{"compound": "tetragonal CdPdAs (1 1 2)", "space_group": "I4/mmm, no. 139", "method": "r²SCAN", "WF [eV]": 4.6}
{"compound": "tetragonal Al6Cu2Ni (1 0 3)", "space_group": "I4/mmm, no. 139", "system": "spin polarisation off", "method": "r²SCAN", "WF [eV]": 4.3}
{"compound": "ε-niobium mononitride (10-13)", "space_group": "P63/mmc, no. 194", "method": "r²SCAN", "WF [eV]": 3.3, "experiment": "NbN (phase not stated): work function = 3.92 eV"}
{"compound": "tetragonal YI2 (0 0 1)", "space_group": "I4/mmm, no. 139", "method": "r2SCAN+rVV10", "WF [eV]": 3.7}
{"compound": "Co2B", "space_group": "I4/mcm", "system": "(101) surface", "method": "r²SCAN", "WF [eV]": 4.4}
{"compound": "cubic Zn7Fe (2 1 1)", "space_group": "Fm-3m, no. 225", "method": "r²SCAN", "WF [eV]": 4.3}
{"compound": "ScMgRuSb", "space_group": "F-43m", "system": "(100) surface", "method": "r²SCAN", "WF [eV]": 3.6}
{"compound": "NiAs-type iron mononitride (10-10)", "method": "r²SCAN", "WF [eV]": 5.3}
{"compound": "Cu3Se4", "space_group": "R-3m", "system": "(01-15) surface", "method": "r2SCAN+rVV10", "WF [eV]": 5.3}
{"compound": "tetragonal Zn2Cs2As2Cl (1 1 6)", "space_group": "I4/mmm, no. 139", "method": "r²SCAN", "WF [eV]": 3.2}
{"compound": "C49 HfSi2", "space_group": "Cmcm", "system": "(010) surface", "method": "r²SCAN", "WF [eV]": 4.2, "experiment": "HfSi2 (Cmcm): work function = 4.51 eV (298 K)"}
{"compound": "tetragonal Hf3NdS6 (0 0 1)", "space_group": "I41/amd, no. 141", "method": "r2SCAN+rVV10", "WF [eV]": 4.2}
{"compound": "TiWO4", "space_group": "Cmcm", "system": "(131) surface", "method": "r2SCAN+rVV10", "WF [eV]": 4.6}
{"compound": "orthorhombic Co2ULiB8 (1 1 0)", "space_group": "Pmc21, no. 26", "method": "r²SCAN", "WF [eV]": 3.9}
{"compound": "orthorhombic Ta2Sc5B13 (1 3 1)", "space_group": "Cmcm, no. 63", "method": "r²SCAN", "WF [eV]": 3.8}
{"compound": "TaCr2", "space_group": "Fd-3m", "system": "(311) surface, no spin", "method": "LDA", "WF [eV]": 4.6}